First-principles data

[optB88-vdW//rev-vdW-DF2] Ti(CH3)2Cp2 adsorbed on Si-terminated C54-TiSi2(111) precovered with 17.6 Ti per nm², 1.82 nm² cell (remark: the same calculation in rev-vdW-DF2 missed its lab check on clean surfaces; the program warned about an electronic state; it may split as it lands; it binds differently on the clean surface): change in adsorption energy relative to the clean surface (positive = weaker binding) = -2.00 eV
[rev-vdW-DF2 on r2SCAN+rVV10 geometries] hydrogenated amorphous silicon carbide (a-SiC:H, 42 at.% H, Si40C44H60 cell), reaction Si-H + NH3 → Si-NH2 + H2 of one molecule with one Si-H bond, mean of representative bonds, n = 3 (remark: the same calculation in r2SCAN+rVV10 missed its lab check on reaction energies; the glass is a bond-switching model): reaction energy (relative to the gas-phase molecule and pristine glass, by-product in the gas phase, negative if exothermic) = 0.07 eV
[r2SCAN ΔSCF on HSE06 geometries] amorphous HfO2 film on amorphous InGaZn4O7, O atom (bonded to 3 Zn at 1.91 to 2.07 Å and 1 Ga at 1.94 Å; 2.8 Å into the amorphous InGaZn4O7 from the interface) in a stack (remark: atoms' shifts narrowly missed their lab check; one small model of the interface): ΔBE(O 1s) vs. the amorphous InGaZn4O7 interior mean = -0.17 eV
[r2SCAN on HSE06 geometries] α-quartz SiO2 in P3221, C on Si's site next to a vacancy of Si, charge -3, spin 1/2, about C1 symmetry (remark: HSE06, which gave the structure, may spread the hole too far): spin population summed over all C atoms = 0.00 electrons, spin population summed over all O atoms = 0.98 electrons, spin population summed over all Si atoms = 0.02 electrons
[r2SCAN+rVV10] AlN (wurtzite), Ca content 8.33% and Hf content 8.33% of cation sites, (0001) film, equibiaxial strain -2%, one SQS realization (Al40Ca4Hf4N48), single polarization domain: clamped-ion piezoelectric constant e33 = -0.57 C m⁻², ion-relaxation contribution to e33 = 1.83 C m⁻², unrelaxed-ion elastic constant C33 = 454 GPa
[r2SCAN+rVV10] Ge(100)-(2×1)-H phase with all dimers doubly occupied as H–Ge–Ge–H, band of the symmetric C-H stretch of CH3 bonded to C (3 modes per cell) at the reacting site after the step Ge-H* + Hf(NEtMe)4 → Ge-Hf(NEtMe)3* + HNEtMe, A_cell = 1.3 nm² (remark: not checked against measurements; this method's intensities are noisy on Si and Ge, and weak ones by twofold or more; the product may have lower forms): IR band intensity per simulation cell (electric field along the surface normal) = 59 km/mol
[transition-state theory on rev-vdW-DF2//r2SCAN+rVV10] Ru (0001), bare, reaction Ru(dmpd)2 → C14H21Ru* + H* (by C-H scission; Ru(dmpd)2 = bis(2,4-dimethylpentadienyl)ruthenium) at a full inhibitor layer of acetic acid (bound by AcOH → C2H3O2* + ½ H2; 7.6 per nm²), less one molecule per cell,, 1.57 nm² slab cell, gas phase at 10 Pa (remark: not checked against measurements; with estimated vibrations): Arrhenius activation energy referenced to the adsorbed state at 250 °C = 1.86 eV, log10[k(250 °C)/s⁻¹] for the adsorbed precursor state reacting = -5.5, log10 of the reactive sticking probability at 250 °C = -20.9
[HSE06 (relaxed in HSE06)] interstitial H in amorphous InGaZnO4 of low density (5.53 g/cm³), 168-atom sample no. 3, Fermi level at the conduction band minimum, against ½H2 (remark: a learned potential made the glass; the activation energy is too high, to judge by measurements; the highest saddle's energy is only estimated): sum of the lowest formation energy and the long-range migration barrier, charge +1 = 0.45 eV
[HSE06-D3//r2SCAN+rVV10] atomic O adsorbed on diamond(111), with one H on each top C atom, coverage 1.14 per nm², reacted: OH (with H from the surface, on C) (remark: not checked against measurements; other products may be lower): adsorption energy with surface reaction, referenced to the gas-phase molecule (exothermic negative) = -4.36 eV
[LDA] cadmium-doped HfO2, antipolar orthorhombic phase (Pbca), 9.38% of cation sites doped, 4.69% of oxygen sites vacant as compensation, unstressed, disorder represented by a single Hf29Cd3O61 quasirandom cell (remark: not checked against measurements): shortest edge length of the pseudo-cubic unit cell = 4.978 Å, intermediate pseudocubic lattice parameter = 5.050 Å, longest pseudocubic axis = 5.136 Å
[r2SCAN on HSE06 geometries] m-hafnium dioxide, vacant O site complexed with an In-for-Hf substitution, charge -2, spin 1/2, on the O site with 3 Hf at a mean 2.08 Å, about C1 symmetry, nucleus: Hf with 7 O at 2.04 to 2.26 Å, 5.8 Å from the atom with the most spin (remark: hardly checked against measurements for such a metal; the orbital term is left out, and may be large; the isotropic part lacks core polarization): A_iso(¹⁷⁷Hf) = 8.70 MHz, ¹⁷⁷Hf dipolar HFC A_dip (A∥ = A_iso + 2A_dip) = -0.36 MHz
[optB88-vdW//rev-vdW-DF2] the reaction Al(CH3CH(CH2)CH3)3* + TiF4* → Al(CH3CH(CH2)CH3)3F* + TiF3* on Al-terminated γ-TiAl(110) (remark: this method puts whole depositions too far uphill): ΔE of reaction with adsorbates at infinite separation = 0.08 eV